Calculated properties

formula & symmetry & case & functional & remark & log10 of the solubility in P atoms per host atom (100 °C) & log10 of the solubility in P atoms per host atom (400 °C) & log10 of the solubility in P atoms per host atom (800 °C) \\
\hline
cubic Rh & No. 225 & one phosphorus atom captured by a single vacancy, vacancies in thermal equilibrium, P2 partial pressure of 1 bar, neglecting compound formation & r2SCAN+rVV10 on rescaled r2SCAN geometries & not checked against measurements; it has a very soft mode at the vacancy, so its vibrations are rough; beyond the dilute limit, so only a formal value & 17.2 & 8.5 & 4.5 \\
cubic NiAl & No. 221 & phosphorus in an interstitial position, p(PH$_{3}$) = p(H$_{2}$) = 1 bar, assuming no compound formation & RPBE on rescaled r2SCAN geometries & not checked against measurements & -49.7 & -26.8 & -16.1 \\
hexagonal Ru & No. 194 & one phosphorus atom captured by a single vacancy, vacancies in thermal equilibrium, PH$_{3}$ and H$_{2}$ partial pressures of 1 bar each, neglecting compound formation & PBEsol on rescaled r2SCAN geometries & not checked against measurements; beyond the dilute limit, so only a formal value & 2.1 & 2.1 & 2.2 \\
orthorhombic NiSi & No. 62 & phosphorus in an interstitial position, kick-out configuration with P on the Ni site, in equilibrium with 1 bar P2, provided no compound precipitates & RPBE on rescaled r2SCAN geometries & not checked against measurements & -30.8 & -19.3 & -13.9 \\